Compound; Space group; Case; Method; Remark; Result
Ta₂GaC MAX phase; P6₃/mmc; uniaxial strain ε = +2.4% along [11̄00]; r2SCAN meta-GGA; -; lowest zone-center optical phonon frequency (negative if imaginary) 63.76 cm-1
InGaPAs; Pmm2; -; r2SCAN meta-GGA; -; volume per atom 24.2 Å³ per atom
Ta₄SiC₂Sb; P6̄m2; -; GGA-PBEsol; without LO-TO splitting; top zone-centre optical mode 639 cm-1
ordered Sr₀.₅Ca₀.₅I₂; P2/m; (100) biaxial strain, ε = +1%; HSE06+D3; -; lowest zone-center optical phonon frequency (negative if imaginary) 33.97 cm-1
MnIrCoGe; F4̄3m; -; HSE06 hybrid DFT; -; "elastic stiffness c44 106.6 GPa; largest on-site spin moment 3.872 μ_B; Poisson's ratio (Voigt–Reuss–Hill average) 0.317; isotropic aggregate VP 4.875 km s⁻¹; transverse sound velocity vt of the polycrystalline aggregate 2.524 km s⁻¹; elastic-constant Debye temperature TD 355.3 K"
Sb₂Te₅; Fdd2; -; r2SCAN0; doubtful: it relaxed to a cell whose proportions differ from the given one's by over 8%; theoretical lowest direct bandgap 2.340 eV
CsSrAlI₆; P312; -; PET-OMAD-S (machine-learned potential); -; volume per atom 48.6 Å³ per atom
ordered InSe₀.₂₅S₀.₇₅; Cm; (100) biaxial strain, ε = -1%; DFT-LDA; -; volume per atom 25.7 Å³ per atom
HfPtSi; F4̄3m; pressure: 10 GPa; PET-MAD-S 1.6+D3(BJ) (machine-learned potential); -; "lattice thermal conductivity at room temperature, averaged over x, y and z 45.61 W/m·K; mean κ_lat of the monoisotopic crystal at room temperature 47.67 W/m·K"
ScSnTe; P4/nmm; pressure: 2 GPa; DFT-LDA; -; volume per atom 23.0 Å³ per atom
Zr₂As; P6̄2m; -; HSE06 hybrid DFT; -; volume per atom 19.6 Å³ per atom
γ-MoC; P6̄m2; -; HSE06 hybrid DFT; without LO-TO splitting; top zone-centre optical mode 627 cm-1
ScSbSe₃; P2₁/m; -; WC; -; me* 0.59 m₀
Cu₂HgSiSeTe₃; Cm; -; r2SCAN meta-GGA; -; formation energy per atom -0.19 eV/atom
Cu2Te2Se; C2/m; on the lattice of Ag2Te2Se; HSE06 hybrid DFT; without LO-TO splitting; top zone-centre optical mode 155 cm-1
LiScTe₂; P3m1; -; TM; -; theoretical lowest direct bandgap 1.393 eV